- WTiS2Se2 (P-6m2), +2.4% biaxial strain in the (0001) plane, other dimensions held: r²SCAN+D3(BJ) energy relative to the unstrained structure 15.45 meV per atom, mean in-plane stress σ<sub>∥</sub> (positive = tensile) 5.120 GPa